ZnAlAsSe (space group No. 160) | DFT-PBEsol | heat of formation -0.5 eV atom⁻¹
Fe₆Co₃Ni (space group No. 38) | DFT-PBEsol (remark: doubtful: the cell and its end members may not have kept one structure) | alloy formation enthalpy from the Fmmm parent compounds Fe₃Co₂ and Fe₃Ni₂ 25.47 meV per atom
Ba₄MgSe₅ (space group No. 166) | mBEEF | directionally averaged hole effective mass (harmonic mean) 0.828 m_e
Fr₂Cu₂TiTe₄ (space group No. 21) | DFT-r2SCAN | average ε∞ 6.534 | long-wavelength refractive index n∞ averaged over polarisation directions 2.556
Co4SnGe7 (space group P-43m) | DFT-HSE06 | heat of formation 0.1 eV atom⁻¹
Mg3ZnS2Se2 (space group C2) | DD-PBE0 | calculated bandgap 4.2 eV
C₄S₆ (space group No. 14) | DSH | calculated bandgap 3.0 eV
Pt₄Si₃Ge (space group No. 6) | HISS+SOC | cell volume per atom 15 A^3/atom